| crystal | case | theory | d(C-As) of the new bond, product [Å] | d(Br-Ga) of the new bond, product [Å] |
|---|---|---|---|---|
| c(4×4)α reconstruction of clean GaAs(001) | reaction CBr4(g) → CBr3* + Br* (dissociative adsorption; CBr3 goes to the As atom and Br to the Ga atom) at the two atoms of one dimer (bare Ga and bare As), for the centre dimer of a block in a cell of 1.28 nm² | r²SCAN+rVV10 | 2.01 | 2.30 |